First-principles data

With HSE06 ΔSCF on r2SCAN+rVV10 geometries, we obtain for an S atom (in SH; bonded to H, and to Si of the surface) of reacted H2S (split into SH (on Si) and H (on Si)) on bare Si(100), with buckled dimers (p(2×2)) (coverage 0.85 per nm²) (remark: its lab check passed, but had no case like this; other products may be lower) a S 2p3/2 core ionization energy (relative to the vacuum level of the surface with no adsorbate, calibrated using one experimental peak) of 167.12 eV.
Calculations on an S atom (in F3S; bonded to 3 F, and to 2 Ru of the surface) of reacted SF4 (split into F3S (on Ru) and F (on Ru)) on clean Ru(0001) (θ = 0.99 nm⁻²) with RPBE ΔSCF on r2SCAN+rVV10 geometries (remark: its lab check passed, but had no case like this; other products may be lower) yield a binding energy of the S 2p3/2 photoemission line (zero at the Fermi level, calibrated using one measured line) of 165.93 eV.
Calculations on an S atom (in CH3O3S; bonded to 3 O and C) of the adsorbed product of the step OH* + MeSO3H → O3SMe* + H2O on hydroxylated monoclinic HfO₂(-111) surface (2.3 terminal OH/nm², 2.3 bridging OH/nm²) (θ = 0.76 nm⁻²) with HSE06 ΔSCF on r2SCAN+rVV10 geometries (remark: its lab check passed, but had no case like this; the product may have lower forms) yield a S 2p3/2 core ionization energy (relative to the vacuum level of the surface with no adsorbate, calibrated using one experimental peak) of 174.07 eV.
Calculations on an S atom (in SH; bonded to H, and to 3 Mo of the surface) of reacted H2S (split into SH (on Mo) and H (on Mo)) on O-covered Mo(110) (0.50 ML, threefold sites, 2×1) (θ = 0.89 nm⁻²) with r2SCAN ΔSCF on r2SCAN+rVV10 geometries (remark: other products may be lower) yield a binding energy of the S 2p3/2 photoemission line (zero at the Fermi level, calibrated using one measured line) of 162.10 eV.